Computed values

PtPb4 [P4/nbm], (001) surface; GGA-PBE; work function 3.72 eV
CsCl-type RuGa, (110) surface; r²SCAN; work function 4.73 eV
Mg2ThN2 [P-3m1], (10-10) surface; r²SCAN; work function 3.67 eV
CsRh2B2 [I4/mmm], (001) surface; r²SCAN+rVV10; work function 1.51 eV
ThIr [Pm-3m], (211) surface; GGA-PBE; work function 3.00 eV
Sr7Cu4S4 [P-3m1], (0001) surface; GGA-PBE; work function 2.46 eV
PdTl2 [I4/mcm], (211) surface; r²SCAN+rVV10; work function 3.88 eV
Li2Ac3Rh7 [P63/mmc], (0001) surface; r²SCAN; work function 2.33 eV
Nb, (310) surface; GGA-PBE; work function 3.70 eV [lab value: work function 4.18 eV (single crystal, (310) face, thermionic emission)]
RaIr2Si2 [I4/mmm], (001) surface; r²SCAN; work function 1.46 eV
OsAl12 [Im-3], (111) surface; r²SCAN; work function 4.18 eV
Pd2ZrIn [Fm-3m], (110) surface; r²SCAN; work function 4.03 eV
Pt2BeAl [Fm-3m], (110) surface; r²SCAN; work function 5.06 eV
AcPt2Ge2 [I4/mmm], (103) surface; r²SCAN; work function 3.97 eV
Heusler Ru2ZrSn, (110) surface; r²SCAN; work function 4.13 eV
Mg2PtTe [R-3m], (10-17) surface; r²SCAN+rVV10; work function 4.49 eV
Y2AlSi2 [Immm], (010) surface; r²SCAN; work function 4.22 eV
LaScSi [I4/mmm], (001) surface; r²SCAN; work function 2.28 eV
L10 VPt, (100) surface; GGA-PBE; work function 4.74 eV
HfZr2 [C2/m], (401) surface; r²SCAN; work function 3.21 eV
Pd3Bi2Se2 [C2/m], (001) surface; r²SCAN; work function 4.62 eV
MgAu3 [P63/mmc], (21-30) surface; r²SCAN; work function 4.81 eV
Zr11Te8 [P2/m], (10-1) surface; r²SCAN+rVV10; work function 3.78 eV
ZrMoP [P-62m], (10-10) surface; GGA-PBE; work function 3.71 eV